Crystal & System & Method & Remark & Shift of the vacuum level by the adsorbate (relative to the adsorbate-free surface) [eV] \\
\hline
clean (0001) face of Al2O3 in the alpha phase & intact adsorbed MeSH, areal coverage of 0.73 per square nanometer & r²SCAN on r²SCAN+rVV10 geometries & - & -0.50 \\
hydroxylated monoclinic HfO2(-111), with 2.3 terminal OH and 2.3 bridging OH per nm² & adsorbed product of the step O-H* + O-Hf(OMe)3* → (O)2Hf(OMe)2* + MeOH (earlier: Hf(OMe)4 monomer binds at O-H and loses OMe as MeOH), coverage 0.76 per nm² & r²SCAN on r²SCAN+rVV10 geometries & the product may have lower forms & -0.40 \\
H-covered Si(100)-p(2×1) with all dimers doubly occupied (one H per dimer Si) & reacted ZnMe2 (split into CH3Zn (on Si) and CH3 (on Si)), areal coverage of 0.85 per square nanometer & r²SCAN on r²SCAN+rVV10 geometries & other products may be lower & -0.26 \\
bare monoclinic ZrO2(-111) & intact adsorbed SiMe3(NMe2), coverage 0.75 per nm² & r²SCAN on r²SCAN+rVV10 geometries & - & -0.79 \\
SiO2(0001) (α-quartz, 9.7 geminal silanols/nm²) & intact adsorbed MoOCl4, areal coverage of 0.70 per square nanometer & r²SCAN on r²SCAN+rVV10 geometries & - & 0.16 \\
InGaZnO4 (amorphous, bare surface) & adsorbed product of the step AlMe2* → AlMe* + Me* (earlier: AlMe3 monomer dissociates at its bond to Me), areal coverage of 0.86 per square nanometer & r²SCAN on r²SCAN+rVV10 geometries & one small patch, and a learned potential made the glass; the product may have lower forms & -0.49 \\
amorphous Si3N4 with NH2 and NH surface densities of 4.3 and 4.3 nm⁻², respectively & intact adsorbed WF6, areal coverage of 0.86 per square nanometer & r²SCAN on r²SCAN+rVV10 geometries & one small patch, and a learned potential made the glass; the surface is metastable, as it has a lower form; partly dissociated, with a bond stretched by over 18% & 1.16 \\
clean MgO(100) & intact adsorbed SiCl4, areal coverage of 0.71 per square nanometer & r²SCAN on r²SCAN+rVV10 geometries & a bond of the surface opens & 0.88 \\